DFT results

- Ag8Zn4In (No. 12): r2SCAN nearest-neighbour spacing d(Zn–Zn) 2.63 Å, closest Ag–Zn contact distance 2.70 Å, nearest-neighbour spacing d(Ag–Ag) 2.81 Å, closest Ag–In contact distance 2.89 Å
- Ca2ZnPb (Fm-3m): r2SCAN closest Ca–Pb contact distance 3.28 Å, closest Ca–Zn contact distance 3.28 Å